Calculated properties

DFT (r2SCAN) gives Y2CdCu3 in P4mm a ρ_0 × λ (∥ c) of 40.05 10⁻¹⁶ Ω m².
r2SCAN+rVV10 predicts that RuAl5 in P4/mmm has a ρ_0 × λ (∥ c) of 16.28 10⁻¹⁶ Ω m².
DFT (r2SCAN) gives Hf2NbCN in R3m a ρ_0 × λ (∥ c) of 23.21 10⁻¹⁶ Ω m².
DFT (r2SCAN) predicts that BaSrPd2As2 in P-3m1 has a ρ_0 × λ (∥ c) of 75.67 10⁻¹⁶ Ω m².
DFT (r2SCAN) predicts that TaW2Nb2 in I4/mmm has a ρ_0 × λ (∥ c) of 8.758 10⁻¹⁶ Ω m².
DFT (r2SCAN) gives LaCuAlSi2 in I-4m2 a ρ_0 × λ (∥ c) of 8.322 10⁻¹⁶ Ω m².
DFT (PBEsol) gives Nb2Au in P4/nmm a ρ_0 × λ (∥ c) of 11.05 10⁻¹⁶ Ω m².
DFT (r2SCAN) predicts that ZrInAl2 in P4/mmm has a ρ_0 × λ (∥ c) of 9.956 10⁻¹⁶ Ω m².